{"formula": "LaIrGe3", "sg": "I4mm", "xc": "r2SCAN+SOC", "remark": "The undoped crystal's own electrons and holes change the coefficient by 10 μV/K or more up to 10²¹ per cm³ at 300 K, up to 10²¹ at 600 K and up to 10²¹ at 900 K, and the second set's often at heavier doping and lower temperature too. Those values hang on the overlap, and on giving electrons and holes the same relaxation time. HSE06 gives these bands no gap", "Seebeck coefficient S of the undoped material at room temperature [uV/K]": 2, "Seebeck coefficient S of the undoped material at 600 K [uV/K]": 4, "Seebeck coefficient S of the undoped material at 900 K [uV/K]": 4}